* monoclinic Rb2VSe5 [C2, No. 5]: r2SCAN+rVV10 valence-band separation Ev1 − Ev2 within the VBM spin channel 0.00 eV
* monoclinic PbMoCl6 [C2/c, No. 15]: r2SCAN+U+rVV10 valence-band separation Ev1 − Ev2 within the VBM spin channel 0.10 eV